Calculated properties

At the Boltzmann equation in r2SCAN+rVV10, with Se's mass set to 32.1 level, Bi2OSe2 (No. 129) (temperature: 300, mass of: Se, mass: 32.1) shows a mean free path above which phonons carry half of the heat at 300 K (Boltzmann transport equation, r²SCAN, altered mass for one element) of 8.4 nm.